Crystal & Space group & Method & net magnetization [μB per atom] \\
\hline
AsTiZr & I4/mmm & r2SCAN & 0.0 \\
Al8MgSr3 & P4/mmm & r2SCAN & 0.0 \\
AsCaPd9 & P4mm & r2SCAN & 0.0 \\
Ba2LiLuSi2 & Pmc21 & r2SCAN+rVV10 & 0.0 \\
KSnF3 & Pnma & r2SCAN & 0.0 \\
MgO6TeZr & P312 & r2SCAN & 0.0 \\
AuBiRa & P-6m2 & r2SCAN+rVV10 & 0.0 \\
matlockite-type BrFSr & - & r2SCAN & 0.0 \\